- Ag2Zn2Ga (space group No. 127): r2SCAN meta-GGA reflectivity for light of wavelength 450 nm 80 %, reflectivity for light of wavelength 550 nm 82 %, reflectivity for light of wavelength 633 nm 84 %, reflectivity for light of wavelength 650 nm 85 %
- ZnGa4Sn (space group No. 12): r2SCAN meta-GGA reflectivity for light of wavelength 450 nm 83 %, reflectivity for light of wavelength 550 nm 82 %, reflectivity for light of wavelength 633 nm 82 %, reflectivity for light of wavelength 650 nm 82 %
- Pt9InGa2 (space group No. 123): r2SCAN meta-GGA reflectivity for light of wavelength 450 nm 66 %, reflectivity for light of wavelength 550 nm 64 %, reflectivity for light of wavelength 633 nm 62 %, reflectivity for light of wavelength 650 nm 62 %
- La2Pd2GeP (space group P-6m2): r2SCAN meta-GGA reflectivity for light of wavelength 450 nm 38 %, reflectivity for light of wavelength 550 nm 38 %, reflectivity for light of wavelength 633 nm 42 %, reflectivity for light of wavelength 650 nm 43 %
- LaAuZnIn (space group No. 216): r2SCAN meta-GGA reflectivity for light of wavelength 450 nm 45 %, reflectivity for light of wavelength 550 nm 64 %, reflectivity for light of wavelength 633 nm 71 %, reflectivity for light of wavelength 650 nm 73 %
- Mg3Ag3Ga2 (space group P-62m): r2SCAN meta-GGA reflectivity for light of wavelength 450 nm 74 %, reflectivity for light of wavelength 550 nm 74 %, reflectivity for light of wavelength 633 nm 68 %, reflectivity for light of wavelength 650 nm 71 %
- Hf2GaGe (space group No. 11): r2SCAN meta-GGA reflectivity for light of wavelength 450 nm 47 %, reflectivity for light of wavelength 550 nm 48 %, reflectivity for light of wavelength 633 nm 48 %, reflectivity for light of wavelength 650 nm 48 %
- Pa2AsON (space group P3m1): r2SCAN meta-GGA reflectivity for light of wavelength 450 nm 35 %, reflectivity for light of wavelength 550 nm 44 %, reflectivity for light of wavelength 633 nm 33 %, reflectivity for light of wavelength 650 nm 32 %
- Ba3Mg2Bi4 (space group C2/m): r²SCAN+rVV10 reflectivity for light of wavelength 450 nm 44 %, reflectivity for light of wavelength 550 nm 41 %, reflectivity for light of wavelength 633 nm 39 %, reflectivity for light of wavelength 650 nm 39 %
- FeCu2Al7 (space group P4/mnc): r2SCAN meta-GGA reflectivity for light of wavelength 450 nm 64 %, reflectivity for light of wavelength 550 nm 61 %, reflectivity for light of wavelength 633 nm 60 %, reflectivity for light of wavelength 650 nm 59 %
- AlB2-type yttrium diboride (space group No. 191): r2SCAN meta-GGA reflectivity for light of wavelength 450 nm 30 %, reflectivity for light of wavelength 550 nm 34 %, reflectivity for light of wavelength 633 nm 36 %, reflectivity for light of wavelength 650 nm 36 %
- Zr2CuGe4 (space group No. 63): r2SCAN meta-GGA reflectivity for light of wavelength 450 nm 51 %, reflectivity for light of wavelength 550 nm 56 %, reflectivity for light of wavelength 633 nm 57 %, reflectivity for light of wavelength 650 nm 57 %